Calculated properties

Compound  Symmetry  Functional  Onset of direct absorption at 1 per μm [eV]  Computed onset above band gap [eV]  Onset of direct absorption at 10 per μm [eV]  Direct absorption at 589 nm [per μm]  Efficiency of an ideal solar cell 0.5 μm thick by direct absorption [%]
K2CuP2O7  Pnma  r²SCAN shifted to the HSE06 gap  4.34  0.05  4.34  0.00  0.0
monoclinic AsOBr  C2, No. 5  r²SCAN+rVV10 shifted to the HSE06 gap  3.62  0.00  4.05  0.00  0.8
triclinic C18H8F16I2N4  P-1, No. 2  r²SCAN+rVV10 shifted to the HSE06 gap  3.31  0.06  3.67  0.00  1.3
Mg2ScPaS6  R3  r²SCAN shifted to the HSE06 gap  3.12  0.08  3.37  0.00  3.1